Simulation summary

Within r2SCAN, Sr₂La₂Cr₃MoO₁₂ (space group C2/m) (remark: the magnetic order is undecided) is found to have a largest atomic magnetic moment of 2.30 μB, a magnetic polarization J of 0.10 T and an energy advantage of parallel spin alignment over the best alternative arrangement of -70 meV per magnetic atom.